First-principles data

Q: What does TASK give for interstitial H near the interface of SiO2 on Si(110) (7.7 Å into the Si from interface 1, bonded to 2 Si at charge +1, bonded to 1 Si at charge -1) (remark: one site in one model; a metastable level in HSE06; the same calculation in HSE06 missed its lab check)?
A: The transition level above valence band of Si (+1/0) is 0.74 eV and the transition level above valence band of Si (0/-1) is 0.52 eV.